We ran PBE+D3(BJ) on trigonal In2AlAs2Sb (space group P3m1, trigonal) and found that its shear modulus (Hill average) is 24.05 GPa, its Young's modulus (Hill average) is 62.64 GPa, its elastic constant C11 is 87.77 GPa, its elastic constant C12 is 37.47 GPa and its elastic constant C13 is 30.44 GPa.

We ran PBE on rhombohedral Cd5STe4 (11-20) (space group R3m, rhombohedral) (4.6 Å slab) and found that its electron affinity is 3.56 eV.

When the (100) surface plane of monoclinic HfTa4C5 (hafnium tantalum carbide) (space group C2/m, monoclinic) (9.1 Å slab) is calculated with r2SCAN, the density of states within about 0.2 eV of the Fermi level is 0.386 states/eV per atom.

When trigonal NaLi5Sb2 (sodium lithium antimonide) (space group P3m1, trigonal) is calculated with LDA, the mean electron effective mass is 0.29 m_e.

When the (10-10) surface plane of hexagonal Li5Mg intermetallic (space group P-62m, hexagonal) (9.1 Å slab) is calculated with RPBE (remark: doubtful: it includes the strain energy of another functional's geometry), the surface energy is 0.55 J/m2.

When Pd (001) (15.5 Å slab) is calculated with PET-OMAD-S (machine-learned potential), the surface energy is 1.77 J/m2. In the lab, Pd (fcc, Fm-3m) shows a mean surface energy of 2.1 J/m².

We ran r2SCAN on fluorine substituting for oxygen (next to 2 Mg) in orthorhombic MgSn4GeO6 (space group Pmm2, orthorhombic) (1-in-12 replacement) and found that its calculated widest gap near the Fermi level is 0.203 eV and its calculated gap between filled and empty levels is 0.000 eV.

When an atomically thin sheet of Sb2Se2Te is calculated with HSE06, the electron affinity is 4.77 eV.

When AlSb (space group F-43m) is calculated with PBEsol+D3, the calculated band gap is 1.23 eV. Experiment gives it a band gap of 1.6 eV (zincblende, 0 K).

When a neutral vacancy on the tungsten sublattice (site 4 of 4) in trigonal W4S7Se (space group P3m1, trigonal) (48-atom cell, μi = μi(pure element)) is calculated with r2SCAN+rVV10 (remark: doubtful: it includes the strain energy of another functional's geometry), the formation energy is 6.50 eV.

When the (001) surface of TaW2Mo (space group C2/c) (4.5 Å film) is calculated with r2SCAN+rVV10, the work function is 4.70 eV.

We ran r2SCAN on an atomically thin sheet of PbSnO2 (lead tin oxide) (remark: doubtful) and found that its ionization energy is 4.32 eV.